DFT results

compound	symmetry	case	theory	remark	result
Ag₂Cu₃ (101) surface	P4/mmm	film thickness 8.3 Å	r2SCAN+SOC	doubtful	electronic DOS in a window of about ±0.2 eV centered on the Fermi energy 0.318 states/eV per atom
D022 TiAl₃	I4/mmm	-	DFT-PBEsol	-	electronic DOS in a window of about ±0.4 eV centered on the Fermi energy 0.450 states/eV per atom
Li₃NbO₄ (100) surface	I4/mmm	film thickness 6.1 Å	HISS+SOC	-	calculated Eg (direct) 4.136 eV
LaO₂ (010) surface	Amm2	film thickness 7.4 Å	DFT (r2SCAN)	-	calculated Eg (direct) 2.313 eV
CdSnO₂	Pm	point defect Vac(O)× (site 6 of 6), calculated in a cell of 24 atoms	vdW-DF2	-	calculated max. energy gap near EF 0.308 eV; calculated gap between the highest occupied and lowest unoccupied levels 0.308 eV
Y₂RuNi (110) surface	P4/mmm	film thickness 7.1 Å	DFT-PBEsol	-	electronic DOS in a window of about ±0.2 eV centered on the Fermi energy 0.925 states/eV per atom
VPdS₂ (112̄0) surface	P6̄m2	film thickness 6.1 Å	DFT (LDA)	-	electron work function 4.87 eV
Ti₂V₂N	P4/mmm	-	DFT (r2SCAN)	doubtful: the cell and its end members may not have kept one structure	ΔH_mix relative to Ti₄N (Pm3̄m) and V₄N (Pm3̄m) -22.21 meV atom⁻¹